DFT results

monoclinic Ge<sub>2</sub>Sb<sub>2</sub>Se<sub>2</sub>Te<sub>3</sub> in Cm
functional: DFT-PBEsol
mean Se–neighbor distance (5 nearest neighbors): 2.892 Å

Li6Sb2SeS5 in P1
functional: DFT-PBEsol
mean Se–neighbor distance (5 nearest neighbors): 2.597 Å